{"compound": "[Ni(C₂H₆O₇P₂)(H₂O)₄] dissolved in water", "system": "octahedral, triplet, ligand bound by 2 phosphoryl O, protonated at alcohol O and phosphoryl O ×2; ligand, in any protonation state: 1-hydroxyethane-1,1-diphosphonate", "method": "B3LYP-D4/C-PCM with no outer waters", "shortest bond length from Ni to the ligand's phosphoryl O [Å]": 2.074, "longest bond length from Ni to the ligand's phosphoryl O [Å]": 2.079, "bond length from Ni to water [Å]": 2.102}